r2SCAN+U gives Cu2Be3O5 in I-4m2 a magnetic moment per atom of 0.00 μB per atom. r2SCANh gives Ca3WO6 in P21/c a magnetic moment per atom of 0.00 μB per atom. DFT (r2SCAN) gives AgPtO3 (silver platinum oxide) in P-1, #2 a magnetic moment per atom of 0.00 μB per atom. DFT (r2SCAN) gives MnTiN2 (manganese titanium nitride) in P-3m1, #164 a magnetic moment per atom of 0.00 μB per atom. HSEsol gives Ag12PbMg5Ge6Se24 in P1 a magnetic moment per atom of 0.00 μB per atom. DFT (r2SCAN) gives the Ta-Pt-Zn compound Ta4PtZn2 in I4/mmm, #139 a magnetic moment per atom of 0.00 μB per atom. DFT (r2SCAN) gives NbMoO4 in I41md a magnetic moment per atom of 0.00 μB per atom. DFT (r2SCAN) predicts that Sc11Hg4B20 (scandium mercury boride) in P-6m2, #187 has a magnetic moment per atom of 0.00 μB per atom. DFT (r2SCAN) predicts that the Zr-Au-Ga compound Zr3AuGa in Pmc21, #26 has a magnetic moment per atom of 0.00 μB per atom. DFT (r2SCAN) predicts that LiAuO2 (lithium gold oxide) in P42/mmc, #131 has a magnetic moment per atom of 0.00 μB per atom. DFT (r2SCAN) predicts that Ca12IrPb4 in Im-3m has a magnetic moment per atom of 0.00 μB per atom. r2SCANh predicts that Cu16Cd8RuSi7Te8S24 in Cm, #8 has a magnetic moment per atom of 0.00 μB per atom.